First-principles data

monoclinic GaRbP(0 1 0) (space group C2/m, no. 12) (4.0 Å thick film) was studied in rMS-RPBEl (remark: doubtful: it includes the strain energy of another functional's geometry), where its surface energy equals 0.20 J/m².
Within PET-OMat-S (machine-learned potential), the (100) surface of MgY4Te5 (space group I4/m) (9.6 Å film) is found to have a surface energy of 0.35 J/m².
tetragonal ZnPt2Fe(1 1 0) (space group P4/mmm, no. 123) (9.8 Å thick film) was studied in WC (remark: doubtful: it includes the strain energy of another functional's geometry), where its surface energy equals 2.27 J/m².
monoclinic As2Te5 (space group C2/m, no. 12) was studied in r2SCAN+D3(BJ), where its density of states within about 0.4 eV of the Fermi level equals 0.180 states/eV per atom.